## gaseous Hf(OEt)4⁺, doublet, cation of: tetraethoxohafnium
ωB97X-D3(BJ) results
q_Hirshfeld(Hf): 0.91 e
least positive Hirshfeld charge on one ethoxo ligand: -0.10 e
most positive Hirshfeld charge on one ethoxo ligand: 0.40 e
Hirshfeld atomic spin population of hafnium: 0.01
lowest Hirshfeld spin population on one ethoxo ligand: 0.00
highest Hirshfeld spin population on one ethoxo ligand: 0.95

## gaseous HfF4(PH3)⁻, doublet, anion of: tetrafluoro(phosphine)hafnium
ωB97X-D3(BJ) results
q_Hirshfeld(Hf): 0.55 e
Hirshfeld q_min(F): -0.35 e
most positive Hirshfeld charge on a single F atom: -0.34 e
net charge on coordinated phosphine from Hirshfeld population analysis: -0.17 e
Hirshfeld atomic spin population of hafnium: 0.41
lowest Hirshfeld spin population among the fluorine atoms: 0.01

## gaseous HfClBr3⁻, doublet, anion of: tribromochlorohafnium
ωB97X-D3(BJ) results
q_Hirshfeld(Hf): 0.30 e
q_Hirshfeld(Cl): -0.32 e
net charge on each Br atom from Hirshfeld population analysis: -0.33 e
Hirshfeld atomic spin population of hafnium: 0.83
Hirshfeld atomic spin population of chlorine: 0.04
Hirshfeld spin population per Br atom: 0.04

## gaseous HfPhCl3, name: trichloro(phenyl)hafnium
ωB97X-D3(BJ) results
q_Hirshfeld(Hf): 0.67 e
Hirshfeld charge on the phenyl ligand: -0.12 e
net charge on each Cl atom from Hirshfeld population analysis: -0.18 e

## gaseous Hf(OMe)4(OH2), name: aquatetramethoxohafnium
ωB97X-D3(BJ) results
q_Hirshfeld(Hf): 0.80 e
min. Hirshfeld charge, single OCH3 ligand: -0.25 e
maximum methoxo ligand charge (Hirshfeld): -0.21 e
Hirshfeld charge on the aqua ligand: 0.16 e

## gaseous HfCl3(OCH2CF3)⁺, doublet, rearranged, cation of: trichloro(2,2,2-trifluoroethoxo)hafnium
ωB97X-D3(BJ) results
q_Hirshfeld(Hf): 0.79 e
Hirshfeld q_min(Cl): -0.09 e
most positive Hirshfeld charge on a single Cl atom: 0.08 e
Hirshfeld atomic spin population of hafnium: 0.00
lowest Hirshfeld spin population among the chlorine atoms: 0.00
max. Hirshfeld spin on any one Cl atom: 0.51

## gaseous Hf(iPr)Cl3, name: trichloro(isopropyl)hafnium
ωB97X-D3(BJ) results
q_Hirshfeld(Hf): 0.66 e
Hirshfeld charge q(iPr): -0.10 e
net charge on each Cl atom from Hirshfeld population analysis: -0.19 e

## gaseous HfH3Cl⁻, doublet, anion of: chlorotrihydridohafnium
ωB97X-D3(BJ) results
q_Hirshfeld(Hf): 0.14 e
net charge on each H atom from Hirshfeld population analysis: -0.26 e
q_Hirshfeld(Cl): -0.36 e
Hirshfeld atomic spin population of hafnium: 0.90
Hirshfeld spin population per H atom: 0.02
Hirshfeld atomic spin population of chlorine: 0.03